DFT results

At the DFT-r2SCAN level, the C-site vacancy in the interface region of SiO2 on a 4H-SiC(1-100) substrate (0.2 Å into the 4H-SiC from interface 1, at a site bonded to 1 O + 3 Si) (remark: one site in one model; one charge is only metastable; the defect moves or rebonds away from this site; its rebonding leaves an atom further out short of a bond; the same calculation in HSE06 missed its lab check) shows a thermodynamic transition level ε(+2/+1) relative to the 4H-SiC valence band maximum of -0.84 eV and a thermodynamic transition level ε(0/-1) relative to the 4H-SiC valence band maximum of 3.33 eV.